DFT (LDA) run on trigonal B2CaF8 in No. 164 finished: harmonic mean of the directional hole effective masses = 5.115 mₑ
MGGAC run on La2ZrN2Se2 in I4/mmm finished: harmonic mean of the directional hole effective masses = 0.388 mₑ
r²SCAN+rVV10 run on monoclinic Lu3O14Ta2Y3 in No. 5 finished: harmonic mean of the directional hole effective masses = 1.760 mₑ
DFT (PBEsol) run on monoclinic Al2Mg3O8Si in No. 8 finished: harmonic mean of the directional hole effective masses = 3.694 mₑ
mBJ run on orthorhombic AsCs3O4 in No. 44 (remark: doubtful) finished: harmonic mean of the directional hole effective masses = 5.715 mₑ
DFT (r2SCAN) run on monoclinic AlN8ScY6 in No. 10 finished: harmonic mean of the directional hole effective masses = 0.399 mₑ
DFT (PBEsol) run on tetragonal AgLiNa2O2 in No. 139 (remark: doubtful) finished: harmonic mean of the directional hole effective masses = 2.063 mₑ
DFT (r2SCAN) run on Cd8SeS3Te4 in C2 finished: harmonic mean of the directional hole effective masses = 0.270 mₑ
DFT (PBEsol) run on tetragonal Ba2MoO6Pb in No. 87 finished: harmonic mean of the directional hole effective masses = 0.366 mₑ
hybrid DFT (HSE06) run on monoclinic MgNa4Se6Si2 in No. 5, uniaxially strained by -1% along [100] (remark: doubtful) finished: harmonic mean of the directional hole effective masses = 1.335 mₑ
rVV10 run on triclinic C6H12O6Re2S2 in No. 2, under 8 GPa pressure (remark: doubtful) finished: harmonic mean of the directional hole effective masses = 3.670 mₑ
DFT (PBEsol) run on orthorhombic Be2Cd3Se4Te in No. 44 finished: harmonic mean of the directional hole effective masses = 0.521 mₑ, G_Hill = 22.53 GPa, Hill-averaged Young's modulus = 59.23 GPa, ν_VRH = 0.314, polycrystalline P-wave velocity = 3.867 km/s